DFT results

| Formula | Space group | Case | Functional | Lowest zone-center optical phonon frequency (negative if imaginary) [cm-1] |
|---|---|---|---|---|
| InGaP₂ | P3m1 | -1.2% equibiaxial strain in (0001) | r²SCAN | 63.63 |